Calculated properties

r²SCAN+rVV10 run on Fm-3m Pt(110) on Cc Cu2SnS3(010) (remark: this method failed a lab check: work of separation) finished: work per unit area to separate the interface into two free surfaces = 2.73 J m⁻²
r²SCAN+rVV10 run on Pbcn FeAl3Si2(100) on P21/c ZrO2(110) finished: shortest distance across the interface = 1.78 Å, potential step due to the interface dipole = 1.62 eV
r²SCAN+rVV10 run on iridium oxide (101) on silver orthosilicate (110) (remark: this method failed a lab check: work of separation) finished: work per unit area to separate the interface into two free surfaces = 1.32 J m⁻²
r²SCAN+rVV10 run on thallium(0001) on top of thortveitite-structured scandium disilicate (110) (remark: this method failed a lab check: a work of adhesion's change between two substrates) finished: reversible work per unit area to separate the interface into two free surfaces = 0.380 J m⁻², min(W_sep, 2γ_metal) = 0.380 J m⁻², Young–Dupré contact angle = 101 degrees
r²SCAN+rVV10 run on SrTiN2(001) on gallium phosphide (100) finished: work per unit area to separate the interface into two free surfaces = 1.39 J m⁻², shortest distance across the interface = 1.95 Å, potential step due to the interface dipole = -2.75 eV
r²SCAN+rVV10 with HSE06 band edges run on cubic cesium lead bromide (110)/Al5C3N(0001) interface finished: VBO (CsPbBr3 relative to Al5C3N) = -0.432 eV, CBO (CsPbBr3 relative to Al5C3N) = -1.71 eV
r²SCAN+rVV10 run on iridium monosilicide (011) on zinc fluoride (101) finished: shortest distance across the interface = 1.64 Å, potential step due to the interface dipole = 0.422 eV
r²SCAN+rVV10 run on PdCoO2(01-12) on scandium arsenide (100) finished: work per unit area to separate the interface into two free surfaces = 1.32 J m⁻², shortest distance across the interface = 1.96 Å, work function difference (PdCoO2 minus ScAs) = 0.660 eV
r²SCAN+rVV10 run on C2/m Ni3Sn4(20-1) on Pnma CaH2(001) finished: shortest distance across the interface = 1.59 Å, potential step due to the interface dipole = 1.86 eV
r²SCAN+rVV10 run on TiGa3(001) on potassium sulfide (111) (remark: this method failed a lab check: work of separation) finished: work per unit area to separate the interface into two free surfaces = 0.446 J m⁻²
r²SCAN+rVV10 with HSE06 band edges run on niobium diarsenide (20-1) contact on barium oxide (100) (remark: this method failed a lab check: a barrier's change between two metals on one substrate) finished: n-SBH = 2.44 eV, p-SBH = 0.791 eV
r²SCAN+rVV10 with HSE06 band edges run on strontium nitride iodide (11-20)/strontium titanate (100) interface finished: VBO (Sr2NI relative to SrTiO3) = 2.18 eV, CBO (Sr2NI relative to SrTiO3) = 1.65 eV
r²SCAN+rVV10 with HSE06 band edges run on Fm-3m Au(111) on F-43m TaRuSb(110) (remark: this method failed a lab check: a barrier's change between two metals on one substrate) finished: n-SBH = 0.677 eV, p-SBH = 0.570 eV
r²SCAN+rVV10 run on ErMg(110) on Pt3Ge(211) finished: work per unit area to separate the interface into two free surfaces = 4.23 J m⁻², shortest distance across the interface = 2.53 Å, work function difference (ErMg minus Pt3Ge) = -1.52 eV
r²SCAN+rVV10 with HSE06 band edges run on palladium(110) contact on thorium oxysulfide (001), lattice match 2 (remark: this method failed a lab check: a barrier's change between two metals on one substrate) finished: n-SBH = 0.0342 eV, p-SBH = 1.81 eV
r²SCAN+rVV10 with HSE06 band edges run on HfMo2(100) contact on beryllium sulfide (100) (remark: this method failed a lab check: a barrier's change between two metals on one substrate) finished: n-SBH = 1.30 eV, p-SBH = 2.78 eV
r²SCAN+rVV10 with HSE06 band edges run on P-6m2 TaN(10-10) on Pnnm OsP2(101), fit 2 (remark: this method failed a lab check: a barrier's change between two metals on one substrate) finished: n-SBH = 0.162 eV, p-SBH = 1.21 eV
DFT-r2SCAN run on HfTi3 (P6_3/mmc, hexagonal) finished: calculated energy band gap = 0.00 eV
r²SCAN+rVV10 run on zirconium disulfide (0001) on strontium disulfide (001), lattice match 2 finished: work per unit area to separate the interface into two free surfaces = 0.199 J m⁻², shortest distance across the interface = 3.28 Å, potential step due to the interface dipole = 0.222 eV
r²SCAN+rVV10 run on LuIr2(110) on rhombohedral lanthanum aluminate (11-20) (remark: this method failed a lab check: work of separation) finished: work per unit area to separate the interface into two free surfaces = 2.11 J m⁻²
r²SCAN+rVV10 with HSE06 band edges run on PrCd(100) contact on K2MgH4(001), lattice match 2 (remark: this method failed a lab check: a barrier's change between two metals on one substrate; 4f levels left out) finished: n-SBH = 1.09 eV, p-SBH = 3.51 eV
r²SCAN+rVV10 run on Sm2O2Se(01-11) on copper vanadium selenide (100) finished: shortest distance across the interface = 2.43 Å
r²SCAN+rVV10 run on Pm-3m PbTiO3(100) on P42/nmc ZrO2(001) finished: work per unit area to separate the interface into two free surfaces = 1.61 J m⁻², shortest distance across the interface = 1.93 Å, potential step due to the interface dipole = -0.881 eV
r²SCAN+rVV10 run on iron rhodium (100) on cubic tantalum nitride (100) finished: work per unit area to separate the interface into two free surfaces = 3.58 J m⁻², shortest distance across the interface = 2.00 Å, work function difference (FeRh minus TaN) = 0.972 eV